DFT results

tetragonal MnNbO4 [I4_1md, No. 109], element: Mn; PBEsol+U+V (U and V by linear response); largest moment of an atom by PBEsol+U+V: 3.44 μB
tetragonal FeSe (iron selenide) [P4/nmm, No. 129], element: Fe; PBEsol+U+V (U and V by linear response); largest moment of an atom by PBEsol+U+V: 3.34 μB
Ba2TiTaS6 [P-3m1], element: Ti; PBEsol+U+V (U and V by linear response); largest moment of an atom by PBEsol+U+V: 0.00 μB
cubic Cs2AgRhF6 [Fm-3m, No. 225], element: Rh; PBEsol+U+V (U and V by linear response); largest moment of an atom by PBEsol+U+V: 0.00 μB